Heusler MnCo2Sn, (001)-plane biaxial strain: -3%; GGA-PBEsol; net moment: 1.25 μB/atom; vs measured: unstrained MnCo2Sn (Fm-3m): saturation moment per atom 1.27 μB
EuOH (space group R-3m, #166); MACE-MPA-0 (machine-learned potential); volume: 14.1 Å³/atom
MgAuIn (space group F-43m, #216); SOGGA; bulk modulus: 76 GPa
Ba2TiMnSe6 (space group P-3m1, #164), (0001)-plane biaxial strain: +1.5%; GGA-PBEsol (remark: not the ground state); volume: 24.7 Å³/atom
MoV2TaC4 (space group Pmm2, #25); PET-OMAD-S (machine-learned potential); lowest optical phonon at the zone centre (negative if imaginary): 41.50 cm⁻¹
CdSe (space group R3m, #160); LDA; computed band gap: 0.33 eV; vs measured: CdSe (hexagonal (α)): band gap 1.7 eV (direct)
PtNi3 (space group R-3m, #166); LDA (remark: doubtful: it includes the strain energy of another functional's geometry); energy of formation: 0.08 eV/atom
PtAu (space group Pm-3m); r²SCAN; density: 19.83 g/cm³; mean distance to the nearest neighbour: 2.773 Å; lattice constant a: 3.202 Å; mean distance from the Au site to its 8 nearest neighbours: 2.773 Å
Al4PBiSb2 (space group R3m); PET-MAD-S 1.6 (machine-learned potential); lowest optical phonon at the zone centre (negative if imaginary): 38.73 cm⁻¹
Cs2RbKF4 (space group P2/m, #10); r²SCAN; volume: 23.7 Å³/atom
Ga3Al2BAs6 (space group P3m1, #156), +1.6% biaxial strain parallel to (0001), zero out-of-plane strain; HSE; mean distance to the nearest neighbour: 2.381 Å; shortest distance from As to its first shell of neighbours: 2.066 Å; longest distance from As to its first shell of neighbours: 2.479 Å
Rb2NaAgTiTe4 (space group C222, #21); GGA-PBEsol; bulk modulus: 16 GPa
wurtzite SiGe (space group P63mc, #186); vdW-DF3-opt2; highest zone-centre vibration of the computed cell: 403.1 cm⁻¹
Ba2GaTaO6 (space group Fm-3m, #225), using the Ba2InTaO6 cell parameters; r2SCAN+D3(BJ)-ATM (remark: without LO-TO splitting); top optical phonon: 702 cm-1
TaMo3Au2 (space group Amm2, #38); PET-OMat-S (machine-learned potential); elastic Debye temperature: 193.0 K
NaMnSe2 (space group I-4m2); LDA; density of states within about 0.2 eV of the Fermi level: 0.661 states/eV per atom; mean Fermi velocity: 2.746 10⁵ m/s; spin polarisation near the Fermi level: 4.08 %; largest spin moment on one atom: 3.195 μB